Relaxed structures from a DFT study of randomly placed Cu atoms on W sites in WC (P-6m2); 11.8 per 100 lattice sites, or 24% of the W sites

They can include metastable forms, forms that only their symmetry keeps from distorting, and reference structures, such as a clean host or a free molecule. Many lattices were held, and may come from another functional. Learned potentials proposed many of the starting structures, and made any amorphous part.

A periodic cell (102 C, 24 Cu and 78 W atoms), relaxed in PBEsol with the lattice free:
204
Lattice="8.7159 0.0017 -8.3333 5.8074 10.0684 5.5498 7.2625 -7.5579 8.3337" pbc="T T T"
W 8.683 0.024 -5.55
Cu 10.128 2.444 -5.514
C 11.571 -3.381 -4.189
C 7.24 -0.856 -4.186
C 10.168 -0.84 -4.158
C 10.152 4.147 -4.179
C 8.724 1.629 -4.099
C 11.721 1.621 -4.076
Cu 13.073 -2.577 -2.765
W 10.154 -2.544 -2.767
W 5.802 -0.019 -2.765
W 8.69 -0.044 -2.764
W 7.262 2.493 -2.782
W 10.174 2.499 -2.758
W 11.619 5.017 -2.844
W 13.041 7.542 -2.815
W 11.653 -0.045 -2.712
W 13.103 2.517 -2.71
Cu 8.777 4.949 -2.586
C 8.688 1.614 -1.464
C 11.638 1.641 -1.468
C 7.196 4.175 -1.506
C 8.688 -3.372 -1.362
C 14.583 -3.406 -1.358
C 10.076 -0.888 -1.423
C 4.342 -0.81 -1.43
C 5.741 1.631 -1.389
C 14.623 1.638 -1.404
C 10.282 4.13 -1.415
C 13.057 4.288 -1.436
C 11.569 6.694 -1.424
C 14.507 6.725 -1.406
C 13.042 9.22 -1.385
C 11.536 -3.383 -1.324
C 7.237 -0.868 -1.326
C 13.12 -0.827 -1.315
Cu 7.183 2.444 -0.051
W 5.934 5.048 -0.061
W 11.603 -5.049 0.011
W 10.125 -2.513 0.021
W 13.064 -2.53 0.009
W 15.959 -2.528 0.039
W 5.725 -0.007 0.02
W 8.714 0.038 0.013
Cu 2.92 0.063 0.003
Cu 11.716 0.126 -0.023
W 4.369 2.531 0.004
Cu 10.433 2.452 -0.038
W 15.992 2.546 -0.026
Cu 13.197 2.562 -0.005
W 11.571 5.035 0.02
Cu 8.769 5.126 0.011
W 14.503 5.052 -0.02
W 10.111 7.529 0.026
W 13.033 7.544 -0.014
W 15.966 7.564 -0.01
W 14.513 -5.042 0.084
W 7.208 -2.557 0.091
W 14.565 -0.017 0.09
C 15.997 -5.939 1.337
C 11.54 -3.378 1.337
C 17.417 -3.332 1.337
C 13.024 -0.802 1.262
C 7.246 -0.749 1.322
C 14.599 1.704 1.346
C 10.25 4.127 1.325
C 4.488 4.167 1.295
C 13.107 4.206 1.327
C 11.577 6.749 1.344
C 12.989 -5.936 1.384
C 8.766 -3.406 1.379
C 14.509 -3.344 1.386
C 1.383 -0.854 1.42
C 15.945 -0.9 1.41
C 5.738 1.644 1.436
C 8.708 1.616 1.434
C 2.957 1.71 1.379
C 11.658 1.654 1.442
C 17.425 1.776 1.378
C 7.231 4.151 1.352
C 15.985 4.217 1.361
C 14.503 6.716 1.384
C 5.866 -3.326 1.501
C 10.071 -0.888 1.465
C 4.397 -0.826 1.501
C 8.751 6.781 1.451
C 10.194 9.157 1.467
Cu 8.659 4.96 2.64
Cu 13.067 -2.495 2.726
W 11.676 -0.036 2.71
W 17.404 0.033 2.668
W 7.263 2.534 2.692
W 10.166 2.542 2.65
W 13.114 2.532 2.694
W 5.814 4.998 2.737
W 7.271 7.544 2.696
Cu 14.514 -5.094 2.806
W 11.633 -5.011 2.793
W 4.357 -2.515 2.804
Cu 7.284 -2.535 2.816
W 10.16 -2.543 2.796
Cu 18.864 -2.478 2.799
W 2.901 0.017 2.753
W 5.819 0.039 2.8
W 8.695 -0.01 2.789
W 4.348 2.52 2.793
W 15.976 2.545 2.767
W 18.864 2.543 2.761
Cu 11.682 4.988 2.82
W 14.523 5.027 2.772
W 17.427 5.063 2.768
W 13.037 7.501 2.802
W 8.746 -5.044 2.875
W 15.978 -2.586 2.876
W 10.165 7.528 2.874
Cu 14.558 0.063 2.961
C 16.076 -0.87 3.973
C 10.232 -5.887 4.113
C 5.818 -3.401 4.146
C 13.041 -0.852 4.132
C 4.358 -0.759 4.117
C 18.848 -0.771 4.148
C 8.734 1.702 4.123
C 11.644 1.68 4.092
C 20.306 1.66 4.149
C 14.529 1.81 4.14
C 13.182 4.122 4.143
C 10.114 4.176 4.119
C 18.888 4.209 4.149
C 5.801 6.724 4.119
C 7.18 9.211 4.097
C 12.988 -5.935 4.192
C 11.556 -3.402 4.22
C 14.583 -3.37 4.202
C 8.734 -3.318 4.168
C 10.185 -0.826 4.173
C 5.806 1.7 4.168
C 17.406 1.679 4.162
C 4.41 4.155 4.19
C 7.239 4.196 4.158
C 15.972 4.204 4.173
C 11.644 6.73 4.188
C 8.686 6.817 4.24
C 7.276 -0.748 4.262
W 13.085 -2.509 5.443
Cu 11.632 5.003 5.411
W 8.748 5.074 5.447
W 7.261 -2.534 5.532
W 17.347 -0.05 5.515
W 7.278 2.543 5.518
W 21.751 2.492 5.544
W 10.182 2.562 5.493
W 13.092 2.554 5.529
W 5.812 5.052 5.526
W 7.243 7.586 5.53
W 10.146 -7.549 5.573
W 11.618 -5.052 5.565
W 5.827 -5.044 5.554
Cu 8.744 -4.979 5.645
W 10.152 -2.5 5.584
W 5.816 0.013 5.599
W 8.737 0.016 5.623
W 11.654 0.014 5.591
W 15.96 2.494 5.61
W 18.857 2.494 5.551
W 14.509 5.022 5.588
Cu 10.162 7.634 5.592
Cu 14.453 0.067 5.742
C 10.159 -5.805 6.905
C 11.648 -3.331 6.949
C 7.207 -0.901 6.9
C 10.188 -0.857 6.936
C 13.023 -0.897 6.877
C 15.976 -0.846 6.912
C 17.461 1.581 6.894
C 8.738 1.78 6.877
C 11.624 1.779 6.866
C 14.522 1.771 6.94
C 7.268 4.22 6.913
C 10.129 4.189 6.923
C 15.978 4.256 6.928
C 7.208 -5.897 7.021
C 8.73 -3.264 7.038
C 8.665 6.711 6.953
C 13.169 4.139 7.054
Cu 11.653 -0.128 8.313
Cu 8.719 -0.039 8.316
Cu 14.572 -0.033 8.304
W 10.162 2.514 8.293
W 13.069 2.456 8.326
W 18.826 2.478 8.337
Cu 15.953 2.586 8.339
W 8.711 5.045 8.292
W 11.604 5.008 8.268
W 8.743 -5.047 8.375
W 10.202 -2.477 8.413
C 12.993 4.141 9.643
C 10.136 -0.871 9.748
C 11.589 1.732 9.742
C 10.162 4.209 9.711
C 13.094 -0.919 9.767
C 14.452 1.701 9.794
W 11.592 0.003 11.021
W 13.021 2.526 11.103

A periodic cell (102 C, 24 Cu and 78 W atoms), relaxed in PBEsol with the lattice free:
204
Lattice="-5.8048 10.0812 -2.7847 -5.8131 -0.0013 11.1507 10.1265 7.5373 5.5504" pbc="T T T"
C -4.404 9.215 -1.345
W -1.443 2.52 -0.086
W -1.455 7.547 0.014
W -4.39 7.559 0.004
W -5.816 10.075 -0.012
W -2.904 10.076 0.02
W -1.431 12.62 0.006
W -2.908 5.044 0.052
C -1.395 4.145 1.318
C -2.921 6.799 1.347
C -4.404 9.213 1.326
C -2.892 11.814 1.323
C 0.005 1.678 1.354
C 1.383 4.173 1.433
C -0.096 6.666 1.425
C -7.264 9.244 1.387
C -1.491 9.188 1.398
C 1.452 9.263 1.416
C -0.129 11.695 1.431
C 1.435 14.325 1.358
W 2.894 5.042 2.736
W 1.429 7.54 2.718
W 4.359 7.572 2.715
Cu 1.406 12.544 2.651
W 2.868 15.078 2.7
W -1.449 2.52 2.758
W 1.452 2.521 2.773
Cu -2.941 5.002 2.812
W -0.043 5.008 2.783
W -1.483 7.544 2.796
W -4.353 7.591 2.793
W -5.785 10.063 2.791
W -0.028 10.071 2.792
W 2.881 10.062 2.754
W -4.333 12.565 2.797
W -1.484 12.582 2.83
W 4.321 12.584 2.81
W -0.012 15.096 2.751
Cu -2.927 10.029 2.911
C -2.841 1.636 4.097
C 1.489 9.181 4.076
C 2.875 11.718 4.117
C -1.397 14.23 4.122
C 4.293 14.323 4.102
C 2.864 16.78 4.134
C 0.01 1.669 4.184
C -1.408 4.137 4.229
C -4.389 4.207 4.179
C 1.446 4.202 4.177
C 4.333 4.209 4.162
C -5.815 6.726 4.162
C -0.013 6.713 4.166
C 2.878 6.707 4.155
C 5.691 6.674 4.2
C -4.466 9.176 4.197
C -1.392 9.18 4.174
C 4.229 9.193 4.233
C 7.211 9.228 4.172
C -7.276 9.251 4.194
C -5.797 11.742 4.182
C -0.082 11.707 4.16
C -2.899 11.845 4.21
C 5.817 11.77 4.161
C 1.419 14.39 4.187
C -2.903 6.787 4.258
Cu 1.345 12.622 5.355
W 7.235 7.539 5.452
W 2.813 10.11 5.548
W 5.772 10.08 5.467
Cu 4.365 12.528 5.532
W -0.009 15.133 5.527
W 2.851 15.1 5.539
W -2.895 0.025 5.566
Cu -4.398 2.523 5.566
W -1.443 2.486 5.566
W -2.923 5.028 5.578
W -0.007 5.017 5.574
W 2.878 5.046 5.622
W -5.812 5.091 5.556
W 4.312 7.548 5.575
W -7.272 7.567 5.579
W -4.364 7.569 5.611
W -1.463 7.599 5.61
W 1.423 7.579 5.565
Cu -0.083 10.011 5.609
W -8.711 10.085 5.629
W -5.805 10.067 5.614
Cu -2.984 10.069 5.569
W -4.348 12.57 5.616
W -1.445 12.565 5.657
C -1.42 4.144 6.897
C 1.4 4.134 6.914
C 2.836 6.741 6.879
C 5.833 6.688 6.888
C -2.899 6.78 6.941
C -10.23 9.208 6.916
C 7.22 9.227 6.912
C 4.32 9.348 6.858
C -0.011 11.742 6.898
C -1.37 14.219 6.87
C -2.85 1.646 7.022
C -4.372 4.264 6.983
C -5.813 6.733 6.99
C -0.013 6.699 6.996
C -7.211 9.213 6.951
C 1.526 9.168 6.967
C -5.824 11.74 7.007
C -2.928 11.73 6.983
C 2.871 11.68 7.013
C 5.791 11.696 6.963
C 1.405 14.327 6.991
C 4.315 14.338 6.992
C -4.426 9.207 7.065
C -1.527 9.151 7.051
W 1.379 12.535 8.238
W -4.371 2.53 8.293
W -5.859 5.047 8.347
W 7.235 7.534 8.302
Cu 4.329 7.617 8.304
Cu 0.016 9.992 8.331
W 2.888 10.043 8.349
W -11.588 10.067 8.349
W -2.879 10.062 8.316
W 4.317 12.585 8.271
W -0.074 15.101 8.318
W 2.848 15.117 8.33
W -1.453 2.514 8.36
Cu -2.937 5.048 8.416
W 0.016 4.966 8.356
W 1.506 7.509 8.382
W -7.285 7.56 8.379
Cu -8.718 10.055 8.414
W 5.755 10.07 8.364
W -4.354 12.604 8.447
Cu -1.411 12.638 8.374
W -4.37 7.538 8.45
W -1.462 7.509 8.469
W -5.839 10.068 8.453
Cu 2.843 4.978 8.557
C -2.929 1.772 9.681
C -4.503 4.116 9.726
C 0.098 6.631 9.689
C -5.901 6.66 9.709
C -2.909 6.689 9.721
C 2.897 6.74 9.725
C -4.323 9.249 9.688
C 4.3 9.225 9.717
C -0.015 11.721 9.742
C 2.862 11.746 9.703
C -5.867 11.809 9.686
C -4.452 14.266 9.683
C 1.392 14.263 9.702
C -0.039 16.786 9.725
C -5.726 1.631 9.775
C -1.354 4.141 9.753
C 1.351 4.101 9.75
C -7.289 4.271 9.805
C -8.731 6.713 9.764
C 5.856 6.66 9.772
C -7.278 9.205 9.799
C -1.535 9.198 9.827
C 1.486 9.159 9.836
C -2.941 11.71 9.752
C -8.701 11.839 9.804
C -1.468 14.285 9.798
W 4.322 7.528 11.042
W -4.342 2.532 11.117
W -1.485 2.547 11.149
W -5.811 5.031 11.143
W -0.039 5.026 11.148
Cu -2.903 5.11 11.109
W -2.973 10.071 11.119
W -0.049 10.077 11.123
W -1.508 12.605 11.088
W 1.398 12.588 11.09
W -0.043 15.096 11.117
Cu -2.854 15.157 11.141
Cu -4.253 7.501 11.169
Cu -1.578 7.544 11.178
W 1.449 7.505 11.21
Cu -5.879 10.074 11.208
W 2.9 10.072 11.181
Cu -4.411 12.591 11.21
Cu 2.827 5.104 11.33
C 1.395 9.247 12.411
C -0.027 6.669 12.548
C 2.9 6.82 12.504
C 4.316 9.172 12.493
C -1.514 9.274 12.526
C -2.828 11.686 12.515
C -0.048 11.822 12.458
C 2.855 11.842 12.464
C 1.408 14.252 12.524
C -1.388 4.178 12.606
C -2.894 6.709 12.612
C -1.418 14.196 12.588
W 0.036 5.032 13.916
W 4.297 7.532 13.896
Cu 1.422 7.734 13.887
Cu 2.804 10.032 13.892
Cu 0.064 10.06 13.869
W 1.402 12.576 13.914
W -0.037 15.107 13.909
C 2.928 6.707 15.341

A periodic cell (102 C, 24 Cu and 78 W atoms), relaxed in PBEsol with the lattice free:
204
Lattice="-7.2711 7.5549 5.5707 -10.1552 -7.5424 -2.7704 1.447 -7.5565 11.1338" pbc="T T T"
Cu -10.094 -7.579 -2.64
C -7.251 -5.857 -1.377
C -10.156 -5.755 -1.383
Cu -10.156 -7.509 -0.059
W -11.647 -5.061 0.016
W -5.789 -5.018 0
Cu -7.267 -2.524 -0.01
W -4.387 -2.521 0.006
W -8.712 -5.009 0.067
C -10.201 -5.877 1.299
C -7.181 -5.903 1.325
C -10.263 -0.89 1.294
C -11.533 -3.448 1.418
C -2.981 -3.37 1.358
C -8.771 -3.321 1.352
C -4.524 -0.907 1.384
C -7.244 -0.816 1.397
C -8.648 -8.353 1.457
C -5.743 -3.393 1.455
C -14.55 -3.306 1.478
C -1.452 -0.871 1.475
Cu -13.037 -2.467 2.603
W -7.269 -2.507 2.714
W -14.509 0.005 2.716
W -11.613 0.001 2.739
Cu -8.763 0.032 2.729
Cu -8.646 -10.078 2.787
W -10.112 -7.469 2.765
W -7.256 -7.515 2.809
W -11.572 -5.02 2.818
W -5.816 -5.031 2.793
W -2.908 -5.015 2.792
W -10.198 -2.495 2.759
W -4.35 -2.497 2.79
W -5.815 0.016 2.781
Cu -7.35 2.458 2.786
Cu -4.37 2.456 2.813
Cu -8.695 -4.962 2.918
Cu -1.457 -2.527 2.885
Cu -2.753 -0.083 2.853
C -11.52 -8.362 4.018
C -10.13 -10.938 4.132
C -5.894 -8.432 4.11
C -13.066 -5.769 4.143
C -8.713 -3.205 4.1
C -10.245 -5.903 4.241
C -7.184 -5.909 4.211
C -4.364 -5.803 4.152
C -11.554 -3.383 4.236
C -2.948 -3.386 4.213
C -5.812 -3.344 4.169
C -15.846 -0.889 4.206
C -10.234 -0.856 4.199
C -7.191 -0.868 4.205
C -4.39 -0.841 4.201
C -13.068 -0.748 4.187
C -11.615 1.699 4.163
C -8.741 1.733 4.204
C -5.786 1.654 4.198
C -10.162 4.22 4.196
C -8.725 -8.269 4.275
C -14.592 -3.391 4.3
C -2.853 1.697 4.271
C -7.264 4.349 4.284
C -1.43 -0.854 4.36
W -8.709 -10.076 5.494
Cu -8.713 -5.053 5.52
W -13.072 -2.471 5.491
W -7.286 -2.523 5.539
W -8.711 0.023 5.495
W -7.254 2.544 5.51
W -4.345 2.567 5.522
W -5.821 -10.02 5.583
W -10.246 -7.588 5.63
Cu -4.321 -7.554 5.582
W -7.263 -7.542 5.639
W -14.51 -5.033 5.642
W -11.602 -5.019 5.649
W -5.822 -5.026 5.59
W -2.932 -5.04 5.589
W -10.155 -2.493 5.552
W -4.349 -2.514 5.578
W -1.453 -2.54 5.59
W -14.511 0.008 5.561
W -11.614 0.029 5.562
W -5.796 0.001 5.571
W -2.918 0.017 5.583
W -10.174 2.542 5.574
W -5.788 5.05 5.6
Cu -13.139 -7.468 5.731
W -15.994 -2.507 5.659
W -8.723 5.138 5.695
C -8.675 -13.341 6.902
C -10.036 -10.964 6.937
C -11.672 -8.421 6.858
C -8.732 -8.449 6.862
C -10.14 -5.892 6.931
C -13.046 -5.798 6.939
C -14.461 -3.293 6.877
C -11.625 -3.23 6.891
C -7.274 -0.828 6.941
C -8.706 1.692 6.939
C -7.188 4.17 6.929
C -7.26 -10.891 6.967
C -5.79 -8.427 6.996
C -1.46 -5.873 6.973
C -7.25 -5.85 6.986
C -4.381 -5.776 7.023
C -2.932 -3.366 6.951
C -8.739 -3.279 7.029
C -5.823 -3.338 6.963
C -13.059 -0.825 6.987
C -10.167 -0.805 6.962
C -4.371 -0.847 6.966
C -11.612 1.684 6.984
C -5.811 1.684 6.966
W -8.735 -10.045 8.334
Cu -10.176 -7.615 8.324
W -4.361 -7.533 8.305
Cu -11.613 -5.147 8.346
W -8.749 -5.077 8.282
W -13.094 -2.545 8.339
W -8.72 0.009 8.345
W -10.129 -12.587 8.365
W -7.25 -12.581 8.353
W -5.818 -10.066 8.411
Cu -11.694 -10.041 8.411
Cu -13.036 -7.627 8.36
Cu -7.2 -7.607 8.355
W -1.441 -7.552 8.448
Cu -14.351 -5.202 8.36
W -5.831 -4.998 8.37
W -2.913 -4.998 8.392
W 0.012 -5.032 8.35
W -10.183 -2.491 8.353
W -7.275 -2.509 8.36
W -4.362 -2.504 8.366
W -11.622 0.009 8.403
W -5.823 -0.003 8.364
W -7.26 2.518 8.351
Cu -1.425 -2.613 8.507
C -10.079 -11.007 9.706
C -7.346 -10.932 9.682
C -4.311 -10.94 9.717
C -11.616 -8.417 9.75
C -5.773 -8.369 9.706
C -2.981 -8.409 9.711
C -10.149 -5.87 9.748
C -4.376 -5.86 9.747
C -1.456 -5.778 9.713
C -8.738 -3.362 9.718
C -10.109 -0.868 9.713
C -5.881 1.632 9.723
C -8.727 1.686 9.749
C -8.731 -8.467 9.801
C -13.062 -5.842 9.797
C -7.279 -5.819 9.79
C -3.014 -3.401 9.767
C -14.479 -3.328 9.774
C -5.824 -3.347 9.773
C -11.647 -3.244 9.798
C -4.474 -0.893 9.766
C -7.278 -0.833 9.768
C -7.258 4.145 9.788
Cu -11.625 -10.078 11.03
W -10.237 -7.592 11.022
Cu -13.055 -7.505 11.019
W -11.63 -5.017 11.047
W -8.786 -10.112 11.123
W -7.27 -7.577 11.111
W -4.383 -7.56 11.125
W -14.509 -5.017 11.063
W -8.729 -5.024 11.102
W -10.17 -2.492 11.142
W -7.271 2.492 11.147
W -5.832 -5.029 11.206
W -2.893 -5.037 11.238
W -7.272 -2.505 11.165
W -4.375 -2.508 11.166
W -8.732 -0.009 11.17
W -5.822 -0.012 11.179
Cu -1.507 -7.58 11.302
C -14.496 -8.42 12.548
C -10.183 -5.876 12.499
C -7.336 -5.913 12.453
C -4.366 -5.937 12.485
C -13.079 -5.775 12.544
C -1.423 -5.828 12.475
C -8.718 -3.372 12.549
C -11.628 -3.344 12.528
C -5.81 -3.291 12.528
C -11.61 -8.305 12.573
C -2.995 -3.398 12.559
C -10.09 -0.864 12.59
C -4.459 -0.917 12.583
C -7.279 -0.829 12.58
C -5.874 1.613 12.575
W -8.689 -5.07 13.909
W -11.617 -5.022 13.898
W -10.167 -2.519 13.934
W -4.353 -2.535 13.948
W -7.247 -2.519 13.975
W -5.809 -0.009 14.005
C -7.271 -0.868 15.299
